Crystal & Symmetry & Case & Method & Remark & Result \\
\hline
1T-nickel ditelluride & P-3m1 & uniaxial [0001] strain of -2% & PBE+D3(BJ) & without LO-TO splitting & top optical phonon 223 cm-1 \\
cubic NiSb$_{3}$ & Im-3 & - & HSE06 hybrid DFT & - & calculated band gap 0.0 eV \\